Simulation summary

crystal	symmetry	case	theory	remark	result
intermetallic ZrCoNiZn	F222	-3% biaxial strain in the (110) plane	DFT-r2SCAN	-	maximum distance from Co to its first-shell neighbors 2.599 Å; out-of-plane strain normal to (110) 4.628 %
HfCoGe (hafnium cobalt germanide)	Pnma	+3% biaxial strain in the (010) plane	DFT-r2SCAN	-	maximum distance from Co to its first-shell neighbors 2.523 Å; out-of-plane strain normal to (010) -2.739 %
intermetallic MnFeCo2Ni	Fmm2	-2.4% biaxial strain in the (001) plane	DFT-PBEsol	-	maximum distance from Co to its first-shell neighbors 2.419 Å; out-of-plane strain normal to (001) 1.829 %
intermetallic IrCo3	Imm2	-	DFT-PBEsol	-	maximum distance from Co to its first-shell neighbors 2.573 Å
intermetallic Co3PtNi2	P2/m	+0.75% uniaxial strain along [010]	DFT-PBEsol	-	maximum distance from Co to its first-shell neighbors 2.583 Å; strain averaged over the two transverse directions -0.197 %
intermetallic Nb2WCo4Ag	Pmmm	+1.5% uniaxial strain along [100]	DFT-r2SCAN	-	maximum distance from Co to its first-shell neighbors 2.742 Å; strain averaged over the two transverse directions -0.569 %
intermetallic Fe2CoMn3	P2/m	-1% biaxial strain in the (010) plane	DFT-PBEsol	-	maximum distance from Co to its first-shell neighbors 2.436 Å; out-of-plane strain normal to (010) 0.510 %
intermetallic Mn13Co2	C2/m	at 7.5 GPa	DFT-PBEsol	doubtful	maximum distance from Co to its first-shell neighbors 2.426 Å; relative volume variation -3.502 %
intermetallic Fe2Co2Cu5Au3	Cm	-1.5% biaxial strain in the (001) plane	DFT-PBEsol	-	maximum distance from Co to its first-shell neighbors 2.886 Å; out-of-plane strain normal to (001) 1.981 %
intermetallic MnCoBi3	Cmmm	-	DFT-PBEsol	-	maximum distance from Co to its first-shell neighbors 2.721 Å
intermetallic Co6GaAl5	Cmmm	+1% biaxial strain in the (001) plane	DFT-r2SCAN	-	maximum distance from Co to its first-shell neighbors 2.469 Å; out-of-plane strain normal to (001) -0.739 %
intermetallic VIrRhCo	Pmmm	-	DFT-r2SCAN	-	maximum distance from Co to its first-shell neighbors 2.650 Å